Q: What does r2SCAN on HSE06 geometries give for Si on Ga's site next to a vacancy of Ga in InGaZnO4 in P2/m (Ga and Zn ordered in rows, charge -1, spin 1/2, about C1 symmetry, nucleus: Si with 4 O at 1.60 to 1.68 Å, part of the defect, 5.35 Å from the atom with the most spin) (remark: this charge is never the stable one; the isotropic part lacks core polarization)?
A: The isotropic part of the ²⁹Si hyperfine tensor is 0.09 MHz and the anisotropic ²⁹Si hyperfine constant b (A∥ = a + 2b) is -0.08 MHz.

Q: What does RPBE-D3//r2SCAN+rVV10 give for atomic O adsorbed on Ge(110), with one H on each top Ge atom (adsorbate density 0.74 nm^-2) (remark: not checked against measurements; at best metastable, as a reacted form is lower in r2SCAN+rVV10; a bond of the surface opens)?
A: The E_ads (negative for stable adsorption) is -4.59 eV and the E_ads (vs. ½ O2) is -1.70 eV.